[HSE06 (partly with r2SCAN force constants) + T-matrix and Boltzmann transport] beta-SiC, La dopant on a C site (LaC), 1E20 defects/cm3 of charge +3, La relaxes away from the ideal site, phonon scattering by carriers not included (remark: the same calculation in r2SCAN missed its lab check on dopants that give free carriers; may not be converged in the phonon mesh; from a small supercell, whose images affect the defect strongly): lattice thermal conductivity at 300 K (with only the defect's mass change) = 187 W/(m K)
[HSE06 (partly with r2SCAN force constants) + T-matrix and Boltzmann transport] wurtzite AlN (space group P63mc), interstitial Ni, charge +2, 2 unpaired electrons, no free-carrier scattering, 1e20 defects/cm³, averaged over directions (remark: the same calculation in r2SCAN missed its lab check on dopants that give free carriers; the defect's scattering is probably a little low; leaves out scattering by the defect's spin or reorientation): lattice thermal conductivity at 300 K (with only the defect's force-constant change, as if it had no mass) = 217 W/(m K)
[r2SCAN + T-matrix and Boltzmann transport] alpha-Al₂O₃ (space group R3̄c, rhombohedral), As interstitial (Asᵢ), net charge +3 per defect, number density 1 x 10^20/cm^3, scattering by free charge carriers excluded (remark: this method missed its lab check on dopants that give free carriers; the defect's scattering is probably a little low): lattice thermal conductivity at 300 K (perpendicular to c) = 25.3 W/(m K), lattice thermal conductivity at 300 K (along c) = 26.4 W/(m K)
[PBEsol (partly with r2SCAN force constants) + T-matrix and Boltzmann transport] zinc indium gallium oxide ZnInGaO₄ (space group R3m, rhombohedral), As dopant on a Ga site (AsGa), orientationally averaged, ordered configuration, +2 charge state, without scattering by free carriers (remark: the same calculation in r2SCAN missed its lab check on dopants that give free carriers; the defect's scattering is probably a little low; the real, disordered material conducts heat much less well): lattice thermal conductivity at 300 K (1e17 defects/cm³) = 23.2 W/(m K), lattice thermal conductivity at 300 K (1e18 defects/cm³) = 23.2 W/(m K), lattice thermal conductivity at 300 K (1e19 defects/cm³) = 22.9 W/(m K), lattice thermal conductivity at 300 K (1e20 defects/cm³) = 21.0 W/(m K), lattice thermal conductivity at 300 K (1e21 defects/cm³) = 14.4 W/(m K)